Q: What does MEAM (force field) give for Co3Cu in P-6m2 (-1.6% biaxial strain in the (0001) plane)?
A: The strain energy per atom is 6.491 meV per atom and the average in-plane normal stress (+ tensile, − compressive) is -5.915 GPa.

Task: estimate the r2SCAN meta-GGA result for pyrochlore scandium pyrosilicate (sheared by +4.5% between the [001] and [110] axes).
Answer: strain energy per atom 8.474 meV per atom and τ 6.543 GPa

Task: estimate the BEEF-vdW result for BaSeP2O8 in C2/m (-4.5% biaxial strain in the (001) plane, other dimensions held).
Answer: strain energy per atom 35.07 meV per atom and average in-plane normal stress (+ tensile, − compressive) -8.905 GPa

Q: What does CHGNet 0.3.0 (machine-learned potential) give for manganese aluminum (MnAl) in #221 (uniaxial strain ∥ [111]: +0.75%)?
A: The strain energy per atom is 0.242 meV per atom and the σ_uniaxial (tensile > 0) is 0.741 GPa.

Task: estimate the Stillinger-Weber (force field) result for Hg2Cd6S7Se in #156 (-1% equibiaxial strain in (11-20)).
Answer: strain energy per atom 1.972 meV per atom and average in-plane normal stress (+ tensile, − compressive) -1.260 GPa

Q: What does MS1 give for Pb3Si3N8 in #174 (+1.6% equibiaxial strain in (0001))?
A: The strain energy per atom is 4.314 meV per atom and the average in-plane normal stress (+ tensile, − compressive) is 3.630 GPa.

Task: estimate the DFT (PBEsol) result for CdHg4Se5 in I-4 (-1.5% biaxial strain in the (001) plane).
Answer: strain energy per atom 1.631 meV per atom and average in-plane normal stress (+ tensile, − compressive) -0.599 GPa

Q: What does r2SCAN+rVV10 give for Te2Se in P63mc (+3% uniaxial strain along [0001])?
A: The strain energy per atom is 1.970 meV per atom and the σ_uniaxial (tensile > 0) is 0.692 GPa.

Task: estimate the MACE-MPA-0 (machine-learned potential) result for CsB3S5 in #1 (uniaxial strain ∥ [100]: +1.5%).
Answer: strain energy per atom 0.824 meV per atom and σ_uniaxial (tensile > 0) 0.717 GPa

Task: estimate the PET-OMAD-S (machine-learned potential) result for LuPdAl in #62 (uniaxial strain ∥ [001]: -3%).
Answer: strain energy per atom 4.879 meV per atom and σ_uniaxial (tensile > 0) -2.483 GPa

Task: estimate the r2SCAN meta-GGA result for kesterite copper zinc tin selenide in #82 (uniaxial strain ∥ [100]: -3%).
Answer: strain energy per atom 2.970 meV per atom and σ_uniaxial (tensile > 0) -1.288 GPa

Task: estimate the PET-MAD-S 1.6 (machine-learned potential) result for Y2RePt3Si4 in #115 (+1.5% equibiaxial strain in (001)).
Answer: strain energy per atom 3.653 meV per atom and average in-plane normal stress (+ tensile, − compressive) 2.349 GPa

Q: What does r2SCAN+SOC give for La3AsS3 in #11 (uniaxial strain ∥ [001]: +1.6%)?
A: The strain energy per atom is 1.693 meV per atom and the σ_uniaxial (tensile > 0) is 1.154 GPa.

Q: What does PET-OMat-S (machine-learned potential) give for HfPd in #129 (+3% biaxial (110) strain at constant perpendicular cell length)?
A: The strain energy per atom is 29.00 meV per atom and the average in-plane normal stress (+ tensile, − compressive) is 7.836 GPa.

Q: What does DFT (PBEsol) give for ordered PbS0.25Te0.75 in #166 (+3% biaxial (0001) strain at constant perpendicular cell length)?
A: The strain energy per atom is 17.54 meV per atom and the average in-plane normal stress (+ tensile, − compressive) is 2.823 GPa.

Task: estimate the r2SCAN meta-GGA result for LiCo2IO6 in #146 (+0.75% equibiaxial strain in (10-10)).
Answer: strain energy per atom 0.662 meV per atom and average in-plane normal stress (+ tensile, − compressive) 1.745 GPa